DFT results

We ran r2SCAN+rVV10 with HSE06 band edges on Fm-3m NaBr(100) on P4mm BaTiO3(100) and found that its valence-band offset (NaBr minus BaTiO3) is 1.02 eV and its conduction-band offset (NaBr minus BaTiO3) is 3.08 eV.